Crystal	Space group	Case	Functional	Remark	Result
BaMg2Ga6	Immm	-	PBEsol	-	near-Fermi-level density of states (DOS, window half-width ≈ 0.2 eV) 0.328 states/eV per atom; Voigt–Reuss–Hill shear modulus 29.36 GPa; Young's modulus (Voigt–Reuss–Hill average) 73.48 GPa; Poisson's ratio ν_H in the Hill approximation 0.251; v_L (polycrystal) 4.130 km/s; isotropic aggregate V_S 2.380 km/s
RhPt2Zn	R-3m	-	r2SCAN+D3(BJ)	-	near-Fermi-level density of states (DOS, window half-width ≈ 0.2 eV) 0.691 states/eV per atom; average v_F 4.663 10⁵ m/s; spin polarization P close to the Fermi level -13.03 %; maximum atom-resolved spin moment 1.026 μ_B
Be6Cd2Zn4Te11Br	Cm	intermediate pair	r2SCAN0	doubtful	theoretical widest gap in the density of states around E_F 2.413 eV
Hf2CN	R3m	neutral Hf vacancy defect (next to 3 C and 1 N), 28-atom supercell, referenced to the pure elements	r2SCAN+D3(BJ)-ATM	-	defect formation enthalpy ΔH_f 5.68 eV
Na2LiPSe4	I-4	(1 0 0) face, 7.1 Å thin film	PET-OMAD-S+D3(BJ) (machine-learned potential)	-	surface energy σ 0.44 J/m2
ScCr2AlO6	R3	neutral Sc vacancy, 40-atom cell	MGGAC	-	net spin magnetic moment per cell 21 μ_B; maximum atom-resolved spin moment 2.877 μ_B
FeCo5Ni12	Cmmm	-	HSE06	-	near-Fermi-level density of states (DOS, window half-width ≈ 0.4 eV) 0.313 states/eV per atom; spin polarization P close to the Fermi level -38.65 %; maximum atom-resolved spin moment 3.299 μ_B
SrCaZrPbO6	R3	-	r2SCAN	-	electron effective mass m* 0.58 m₀
InGa5N5Sb	P3m1	neutral N vacancy defect (site 1 of 5), 36-atom supercell, referenced to the pure elements	LDA	doubtful: it includes the strain energy of another functional's geometry	defect formation enthalpy ΔH_f 2.91 eV
Y2SiMoO8	C2	-	DD-RSH-CAM	-	theoretical widest gap in the density of states around E_F 4.726 eV; theoretical occupied-unoccupied gap 4.726 eV
NaNpCO5	Pmn21	(1 0 0) face, 7.3 Å thin film	PBEsol	-	surface energy σ 0.91 J/m2
CaCu12	C2/m	neutral interstitial C atom, Ca-rich limit, 26-atom supercell	r2SCAN	-	defect formation enthalpy ΔH_f 1.93 eV
IrRh2CoO8	Cmmm	neutral Rh vacancy defect, 24-atom simulation cell	HSEsol	doubtful	net spin magnetic moment per cell 5 μ_B
Ti2Cr2C3	C2/m	(001) surface, 4.8 Å film	PBEsol	-	surface energy σ 2.61 J/m2
H3GaNF3	C2	As substituting for N, 1 in 6	HSE06	-	length of lattice vector a 5.468 angstrom; unit-cell parameter b 10.49 angstrom; lattice constant c 5.487 angstrom; average nearest-neighbor distance at the 3-coordinate dopant site 1.480 angstrom; atomic volume change ΔΩ/Ω_0 6.014 %
FrY2F7	Cmmm	neutral Y self-interstitial, 30-atom simulation cell	PBEsol	-	net spin magnetic moment per cell 1 μ_B; maximum atom-resolved spin moment 0.192 μ_B